Compound  Space group  Method  Remark  Mean electron effective mass [m_e]
Sr$_{2}$AuO$_{2}$Cl  R$\bar{3}$m  r2SCAN  -  0.63
Mg2SiGeP3Bi  P1  r²SCAN+SOC  doubtful  0.30
RbCsZn$_{2}$As$_{2}$  P$\bar{3}$m1  r2SCAN  -  0.08
LaMnBiO$_{6}$  P312  PBEsol+U  not the ground state  0.60
BaSrCa2Ge2  Pmn21  HLE17  -  0.32
B4P2BiSb  P-4m2  r2SCAN  -  0.27
Mg$_{2}$Sn$_{4}$S$_{5}$Se  Pmm2  BEEF-vdW  doubtful: the gap is so narrow that the bands may be inverted  0.27
Y$_{2}$C$_{3}$N$_{6}$  C2/m  vdW-DF-C09  -  0.75